Computed values

| compound | symmetry | case | method | remark | hole effective mass (harmonic mean over directions) [m_e] |
|---|---|---|---|---|---|
| F₅MgSb | P2₁/c | under biaxial strain of +1.6% in the (010) plane | GGA-PBE | doubtful | 3.193 |